Computed values

We ran r2SCAN on an O atom (bonded to 2 In and 2 Zn at 1.93 to 2.25 Å) in amorphous In-Ga-Zn oxide (In:Ga:Zn = 2:1:2) (defect-free, quenched sample 6) (remark: such values missed their lab check; a learned potential made the glass) and found that its ¹⁷O quadrupolar coupling constant C_Q is 2.07 MHz and its asymmetry parameter of the nuclear quadrupole interaction is 0.17.